DFT results

Calculations on SrLa3MgAlO8 (Amm2, no. 38) with r²SCAN, of the electrons alone, at long wavelengths yield a linear birefringence of 0.066 and a RI of 2.062.
Experimentally, Hg2SiO4 (phase not stated) has a refractive index of 1.95 (at 589 nm, greatest principal value). Calculations on Hg2SiO4 (Fddd) with r²SCAN, of the electrons alone, at long wavelengths yield a linear birefringence of 0.249 and a RI of 2.023.
Calculations on calcium metagermanate (C2/c, no. 15) with r²SCAN, of the electrons alone, at long wavelengths yield a linear birefringence of 0.087 and a RI of 1.735.
Calculations on BaNiTeO6 (P312, no. 149) with r²SCAN+U, of the electrons alone, at long wavelengths yield a linear birefringence of 0.442 and a RI of 2.161.
Calculations on In6WO12 (R-3, no. 148) with HSE06, of the electrons alone, at long wavelengths yield a linear birefringence of 0.051 and a RI of 2.110.
Calculations on ordered Hf0.75Zr0.25O2 (P-1, no. 2) with HSE06, of the electrons alone, at long wavelengths yield a linear birefringence of 0.076 and a RI of 2.080.
Calculations on Sr2LaBiO6 (P21/c) with r²SCAN, of the electrons alone, at long wavelengths yield a linear birefringence of 0.032 and a RI of 2.061.
With r²SCAN, of the electrons alone, at long wavelengths, we obtain for TbMg4O(BO3)3 (Cm, no. 8) a linear birefringence of 0.031 and a RI of 1.718.
With r²SCAN, of the electrons alone, at long wavelengths, we obtain for calcium orthogermanate (Pnma, no. 62) a linear birefringence of 0.047 and a RI of 1.733.
With HSE06, on the structure from r²SCAN, of the electrons alone, at long wavelengths, we obtain for M-type GdTaO4 (C2/c) a linear birefringence of 0.104 and a RI of 2.037.
In the lab, CaWO4 (I41/a) shows a refractive index of 1.92 (at 430 nm). In the lab, CaWO4 (scheelite, I41/a) shows a size of the birefringence of 0.016 (at 589 nm, natural). With r²SCAN+U, of the electrons alone, at long wavelengths, we obtain for CaWO4 (P2/c) a linear birefringence of 0.085 and a RI of 1.968.
Calculations on TlV2SbO8 (Pnma, no. 62) with HSE06, of the electrons alone, at long wavelengths yield a linear birefringence of 0.029 and a RI of 1.893.